First-principles data

Formula & Symmetry & Case & Theory & Remark & Result \\
\hline
a-Si$_3$N$_4$ with 4.3 NH$_2$/nm² and 4.3 NH/nm² & - & Mo(CO)6 adsorbed on a full inhibitor layer of methanesulfonic acid (bound by MeSO3H + NH2* → CH3SO3* + NH3; 3.4 per nm²), supercell area of 1.16 nm² & r2SCAN+rVV10 & not checked against measurements; one patch of a glass that a learned potential made; the slab has a lower form & molecular E$_{ads}$, negative for exothermic adsorption -0.67 eV \\
clean (111) surface of copper & - & band of the in-plane vibration of H bonded to three Cu (2 modes per cell) at the reacting site after the step EtSH → SEt* + H* (EtSH dissociates at a bond to H), simulation cell of 0.9 nm² & r2SCAN+rVV10 & such values missed their lab check in r2SCAN+rVV10; the product may have lower forms & ω$_{harm}$ (intensity-weighted mean) 821 cm^-1; harmonic wavenumber after deuteration (H → D) 581 cm^-1 \\
cubic Nb & #229 & point defect Au$_{Nb}$ & r2SCAN + defect scattering theory & - & Δρ$_0$/c in the dilute limit 3.26 μΩ cm per at.% \\
ruthenium (10$\bar{1}$5) surface with adsorbed CH$_3$O & - & A = 1.35 nm² & rev-vdW-DF2 & - & E$_f$/adsorbate (mean) at 0.7 per nm², gas references CH$_4$, H$_2$O and H$_2$ -0.03 eV; E$_f$/adsorbate (mean) at 3.0 per nm², gas references CH$_4$, H$_2$O and H$_2$ -0.02 eV; E$_f$/adsorbate (mean) at 4.4 per nm², gas references CH$_4$, H$_2$O and H$_2$ 0.14 eV; E$_f$/adsorbate (mean) at 5.9 per nm², gas references CH$_4$, H$_2$O and H$_2$ 0.22 eV; E$_f$/adsorbate (mean) at 6.6 per nm², gas references CH$_4$, H$_2$O and H$_2$ 0.30 eV; E$_f$/adsorbate (mean) at 8.9 per nm², gas references CH$_4$, H$_2$O and H$_2$ 0.49 eV \\
one K adatom on Stone-Wales-defective free-standing graphene & - & - & RPBE on r2SCAN+rVV10 geometries & not checked against measurements & energy barrier for passing through the monolayer from the landing site 11.94 eV \\
the gas-phase dissociative ionization e⁻ + Re(O)H → ReH⁺ + O + 2 e⁻ & - & - & ωB97M-V//ωB97X-D3(BJ) & not checked against measurements; includes a large, rough spin-orbit shift; a ground state's spin is unsure & thermodynamic threshold (T = 0 K) 13.80 eV \\
amorphous HfO$_2$ surface bearing 6.7 OH groups per nm² & - & dimethylbis(methylcyclopentadienyl)hafnium adsorbed on a full inhibitor layer of bis(dimethylamino)dimethylsilane (bound by SiMe2(NMe2)2 + H* → SiC4H12N* + C2H7N; 1.7 per nm²), less one molecule per cell,, 1.19 nm² surface unit cell, gas-phase pressure of 10 Pa & transition-state theory on optB88-vdW//r2SCAN+rVV10 & not checked against measurements; one patch of a glass that a learned potential made; with estimated vibrations & log10(θ) at adsorption-desorption equilibrium for the intact molecule, 250 °C, reactions ignored -0.5 \\
adlayer of O atoms on Mo/Si-terminated t-MoSi$_2$(110) & - & A = 1.25 nm² & RPBE//rev-vdW-DF2 & not checked against measurements; lies above a mixture of thinner and denser layers in rev-vdW-DF2 & average formation energy per adsorbate at a coverage of 8.0 nm⁻², relative to gas-phase O$_2$ -2.69 eV \\